ordered Ta1.5Nb0.5Mo (No. 139), I4/mmm ordering, 56% unlike pairs by PBEsol => formation energy -0.12 eV per atom
Hf2ZrV3N6 (P-62m) by r²SCAN => density 9.214 g/cm³, mean distance to the nearest neighbour 2.148 Å, lattice constant a 5.073 Å, lattice constant c 5.538 Å, mean distance from the V site to its 6 nearest neighbours 2.116 Å